Computed values

We ran LAK on a neutral Li interstitial in Mg2CdHgTe4 (space group Amm2) (32-atom cell, from the pure elements) (remark: doubtful: it includes the strain energy of another functional's geometry) and found that its ΔEf is 0.17 eV. When a neutral Sb-on-Ni antisite (5-fold site) in Sr2PtNi3Sb4 (space group P-4m2) (30-atom cell, from the pure elements) is calculated with r2SCAN, the ΔEf is 1.73 eV. We ran HSE06 on neutral interstitial Li (Li(i)) in CuIn5Se8 (space group C2) (28-atom simulation cell, with respect to the elemental phases) (remark: doubtful: it includes the strain energy of another functional's geometry) and found that its ΔEf is -0.04 eV. When neutral interstitial O (O(i)) in HfZr6N7 (space group C2/m) (28-atom simulation cell, with respect to the elemental phases) is calculated with PBEsol, the ΔEf is -0.30 eV. When the neutral Pd self-interstitial (Pd(i)) in Pd5ZnP (space group P4/mmm) (28-atom simulation cell, with respect to the elemental phases) is calculated with r2SCAN, the ΔEf is 2.18 eV. We ran r2SCAN on a neutral missing O atom (VO) (site 2 of 2) in Ca2Mn2O2SSe (space group P1) (32-atom simulation cell, with respect to the elemental phases) and found that its ΔEf is 5.42 eV. We ran HSE06 on a neutral In vacancy (site 2 of 2) in Mg12AuIn3 (space group P4/mmm) (32-atom cell, from the pure elements) (remark: doubtful: it includes the strain energy of another functional's geometry) and found that its ΔEf is 1.25 eV. When a neutral missing Ba atom (VBa) (14-fold site) in Ba3Mg4Au4 (space group Immm) (33-atom simulation cell, with respect to the elemental phases) is calculated with HSE06 (remark: doubtful: it includes the strain energy of another functional's geometry), the ΔEf is 2.54 eV. When a neutral Sn-on-Ge antisite (SnGe) in GeSi2C2Sn (space group P63mc) (36-atom simulation cell, with respect to the elemental phases) is calculated with PET-OMAD-S (machine-learned potential), the ΔEf is 1.28 eV. We ran r2SCAN on a neutral Ru-on-Ti antisite (RuTi) (site 3 of 3) in Ti3Ta2NbRu6 (space group P4mm) (24-atom simulation cell, with respect to the elemental phases) and found that its ΔEf is 2.48 eV. When a neutral missing F atom (VF) (site 3 of 3) in KFeAgF6 (space group C2) (27-atom simulation cell, with respect to the elemental phases) is calculated with r2SCAN (remark: doubtful: the cells may be in different spin or electronic states, so their differences needn't come from the stated change), the ΔEf is 2.36 eV. We ran r2SCAN on a neutral vanadium-on-Ti antisite in TiV2Sn (space group P42/mmc) (32-atom simulation cell, with respect to the elemental phases) and found that its ΔEf is 0.04 eV.